We ran DFT-HSE06 on tetragonal V2FeW (P4/mmm, tetragonal) and found that its calculated band gap is 0.00 eV.